Compound	Symmetry	System	Functional	Remark	Result
atomic O adsorbed on Ir(111) precovered with 1.9 (MeCp) per nm²	-	1.61 nm² cell	r²SCAN+rVV10//rev-vdW-DF2	the same calculation in rev-vdW-DF2 missed its lab check on clean surfaces; the clean surface's cell may differ in width	ΔE_ads relative to the clean surface (positive = weaker adsorption) -0.06 eV
otherwise H-covered 4H-SiC(000-1)	-	reaction Cl* + H* → HCl(g) (recombinative desorption) at two neighbouring top atoms (C-Cl and C-H), 0.98 nm² cell	transition-state theory on rev-vdW-DF2//r²SCAN+rVV10	r2SCAN+rVV10 missed its lab check on barriers; its electronic state is in doubt; the products lie above the transition state; the saddle may be that of another motion	log10 k (k in s⁻¹) at 1100 °C 3.3; log10 k (k in s⁻¹) at 1350 °C 5.2; log10 k (k in s⁻¹) at 1600 °C 6.7
alpha-Al2O3	R-3c, no. 167	N-on-O substitution paired with a N-on-O substitution, charge +1, spin 1/2, about C1 symmetry, nucleus: Al with 5 O at 1.84 to 1.98 Å and 1 N at 2.00 Å, 2.83 Å from the atom with the most spin	PBEsol on HSE06 geometries	the isotropic part lacks core polarization	isotropic component of the aluminum-27 hyperfine interaction 67.2 MHz; ²⁷Al dipolar hyperfine coupling b (A∥ = a_iso + 2b) 6.62 MHz
alpha-quartz SiO2	P3221, no. 154	Si-site vacancy paired with a Hf-on-Si substitution, charge 0, atom: Hf with 6 O at 1.89 to 2.77 Å, part of the defect	r²SCAN ΔSCF	such values missed their lab check, which had only other elements; the frozen core may make Hf's shifts 10 to 20% too large	Hf 4f core-level binding energy shift relative to substitutional Hf on the Si site in charge state 0 0.45 eV; initial-state contribution to the Hf 4f core-level shift relative to substitutional Hf on the Si site in charge state 0 0.60 eV; Hf 4f XPS shift due to final-state effects (referenced to hafnium substituting for silicon in the 0 charge state) -0.15 eV
wet-chemical step in which aqueous OH⁻ breaks the Si-Cl bond on post-halogen-etch silicon (modeled as the cluster Si(SiH3)3-Cl)	-	3 further explicit waters, etchant at 1 mol/L, direct path with no adduct	ωB97M-V/C-PCM//B3LYP-D4	this method missed its lab check	reactant-complex free energy at 25 °C, referenced to the free reactants 42.9 kJ/mol; relative Gibbs energy of the post-reaction complex (25 °C, separated reactants as zero) -82.6 kJ/mol
amorphous In-Ga-Zn oxide (In:Ga:Zn = 2:1:2)	-	O atom (neighbours Zn at 1.98 Å (which has 4 O), Zn at 2.07 Å (4 O), In at 2.16 Å (6 O), In at 2.18 Å (6 O); 2.74 Å from the defect) at an O vacancy holding one H (charge +1; as H on metal; the missing O was bonded to 2 Ga and 1 Zn; nearest metals Ga at 1.8 Å, Zn at 2.1 Å, Ga at 2.3 Å, Zn at 2.9 Å and In at 3.2 Å)	r2SCAN meta-GGA	such values missed their lab check; a learned potential made the glass	nuclear quadrupole coupling constant C_Q of ¹⁷O 2.79 MHz; EFG asymmetry parameter η 0.39
amorphous indium gallium oxide (2:1 In:Ga) with one O replaced by N	-	at an O site originally bonded to Ga at 1.85 Å, Ga at 1.87 Å, In at 2.30 Å	r2SCAN meta-GGA	a learned potential made the glass; not checked against measurements, and a related check on crystals missed; the RPA puts such levels lower in energy; one site in one model; may include the glass's own relaxation	transition level ε(+1/-1) measured down from the CBM 0.29 eV
amorphous In-Zn oxide (In:Zn = 2:1)	-	In atom (bonded to 5 O; 3.34 Å from the defect) at an O vacancy (charge +2; the missing O was bonded to 1 In and 3 Zn; nearest metals Zn at 2.0 Å, Zn at 2.0 Å, Zn at 2.3 Å, In at 2.7 Å and In at 3.3 Å)	r2SCAN meta-GGA	such values missed their lab check, which had only other elements; a learned potential made the glass	quadrupole coupling constant C_Q of ¹¹⁵In 195 MHz; EFG asymmetry parameter η 0.65